First-principles data

[HSE] fluorite-type CoSi2 in Fm-3m, +2.25% shear strain between [110] and [001] (remark: without LO-TO splitting): highest-frequency Γ mode without LO–TO splitting = 356 1/cm
[GGA-PBEsol] ordered In0.875Al0.125As in F-43m, cubic (remark: without LO-TO splitting): highest-frequency Γ mode without LO–TO splitting = 313 1/cm
[DFT-LDA] NiAs-type ScTe in P63/mmc, +1.5% uniaxial strain along [11-20] (remark: without LO-TO splitting): highest-frequency Γ mode without LO–TO splitting = 235 1/cm
[vdW-DF3-opt1] Cu2Si in Fm-3m, cubic (remark: without LO-TO splitting): highest-frequency Γ mode without LO–TO splitting = 332 1/cm
[GGA-PBEsol] NaSnSb in R3m, rhombohedral (remark: doubtful; without LO-TO splitting): highest-frequency Γ mode without LO–TO splitting = 176 1/cm
[r²SCAN] BaFe2Si2N in I4/mmm, tetragonal (remark: without LO-TO splitting): highest-frequency Γ mode without LO–TO splitting = 889 1/cm
[SevenNet-l3i5 (machine-learned potential)] Y3RhIn2Al3 in P-62m, hexagonal (remark: without LO-TO splitting): highest-frequency Γ mode without LO–TO splitting = 293 1/cm
[GGA-PBEsol] MgCN2 in P6_3/mmc, hexagonal, [1-100], [11-20] shear strain component = +1.5% (remark: without LO-TO splitting): highest-frequency Γ mode without LO–TO splitting = 2281 1/cm
[SevenNet-0 (machine-learned potential)] ordered NbNiSi0.25Ge0.75 in I4mm, tetragonal, +1.5% strain along the [110] axis, no transverse cell relaxation (remark: without LO-TO splitting): highest-frequency Γ mode without LO–TO splitting = 357 1/cm
[r²SCAN] CuAu-type CuInTe2 (remark: without LO-TO splitting): highest-frequency Γ mode without LO–TO splitting = 178 1/cm
[HSE] Mg3Nb2O8 in C2/m, monoclinic, -4.5% [001] uniaxial strain (remark: without LO-TO splitting): highest-frequency Γ mode without LO–TO splitting = 881 1/cm
[r²SCAN] ordered Ba0.5Sr0.5Te in R-3m, rhombohedral, -1.5% [11-20] uniaxial strain (remark: without LO-TO splitting): highest-frequency Γ mode without LO–TO splitting = 135 1/cm
[GGA-PBEsol] Al2InGa in P4/mmm (remark: without LO-TO splitting): highest-frequency Γ mode without LO–TO splitting = 223 1/cm
[DFT-LDA] L21 Co2FeSi, +2.25% (001) biaxial strain (remark: without LO-TO splitting): highest-frequency Γ mode without LO–TO splitting = 336 1/cm
[HISS] Rb2InH5 in I4mm, tetragonal (remark: without LO-TO splitting): highest-frequency Γ mode without LO–TO splitting = 1661 1/cm
[DFT-LDA] ordered CdS0.75Te0.25 in Cm, monoclinic (remark: without LO-TO splitting): highest-frequency Γ mode without LO–TO splitting = 286 1/cm
[GGA-PBEsol] ordered ZnS0.8Te0.2 in P3m1, trigonal, -2% [1-100] uniaxial strain (remark: without LO-TO splitting): highest-frequency Γ mode without LO–TO splitting = 338 1/cm
[GGA-PBEsol] Hf3S in R-3c, rhombohedral (remark: without LO-TO splitting): highest-frequency Γ mode without LO–TO splitting = 427 1/cm
[GGA-PBEsol] InSbO3 in R3m, rhombohedral (remark: without LO-TO splitting): highest-frequency Γ mode without LO–TO splitting = 664 1/cm
[GGA-PBEsol] Al2SSe2 in Cc, monoclinic, +2% (010) biaxial strain (remark: without LO-TO splitting): highest-frequency Γ mode without LO–TO splitting = 479 1/cm
[r²SCAN] CTi2 in P-3m1, trigonal (remark: without LO-TO splitting): highest-frequency Γ mode without LO–TO splitting = 619 1/cm
[GGA-PBEsol] K2PdO2 in Cmc2_1, orthorhombic (remark: without LO-TO splitting): highest-frequency Γ mode without LO–TO splitting = 529 1/cm
[PET-OMat-S (machine-learned potential)] CsRb2NbSe3Te in Cm, monoclinic (remark: without LO-TO splitting): highest-frequency Γ mode without LO–TO splitting = 309 1/cm
[PET-OMat-S (machine-learned potential)] LiBaAlBi2 in I-4m2, tetragonal (remark: without LO-TO splitting): highest-frequency Γ mode without LO–TO splitting = 295 1/cm